DFT results

[HSE] Li2MgZrTe4 (P2/m, #10): calculated band gap E_g = 0.5 eV
[HSE] Al2O3 (P-31c, #163): calculated band gap E_g = 7.7 eV; vs measured: Al2O3 (α, R-3c): band gap = 8.8 eV (300 K)
[r²SCAN] Sc3NiGa3Sn2 (P-62m, #189): calculated band gap E_g = 0.0 eV
[HSE] CaZn2BiSb (P3m1, #156): calculated band gap E_g = 0.0 eV